Q: What does r2SCAN with semicore states give for a Ga atom (bonded to 4 O at 1.84 to 1.89 Å) in amorphous phase of InGaZnO$_{4}$ (270 K/ps quench) (defect-free, melt-quenched sample 8) (remark: such values missed their lab check; a learned potential made the glass)?
A: The ⁷¹Ga quadrupolar coupling constant C_Q is 19.3 MHz.